Simulation summary

TaNiAl$_{2}$ (Fm$\bar{3}$m)
functional: DFT (LDA)
calculated band gap: 0.00 eV

ordered Hg$_{0.5}$Zn$_{0.5}$Te (R3m), (0001) in-plane biaxial strain of +2.4%
functional: DFT-PBEsol
calculated band gap: 0.00 eV

Sr$_{2}$SnTiO$_{6}$ (P4/mmm)
functional: HSEsol
calculated band gap: 3.34 eV

Cu$_{2}$O (R$\bar{3}$m)
functional: DFT-HSE06
calculated band gap: 2.66 eV
experiment: Cu2O (cubic, Pn-3m): band gap 2.17 eV (298 K)

TiMoS2Se2 (P3m1), +1.5% uniaxial strain along [11-20]
functional: PBE+D3(BJ)
calculated band gap: 0.00 eV

Ba$_{2}$HfO$_{4}$ (I4/mmm)
functional: GW (G0W0 from PBE)
calculated band gap: 4.68 eV

defect chalcopyrite ZnGa$_{2}$Se$_{4}$, (001) in-plane biaxial strain of +2%
functional: HSE06@PBE
calculated band gap: 2.11 eV
experiment: unstrained ZnGa2Se4 (defect chalcopyrite, I-4): band gap 2.2 eV (298 K, approximate)

WAg (Pm$\bar{3}$m)
functional: DFT (LDA)
calculated band gap: 0.00 eV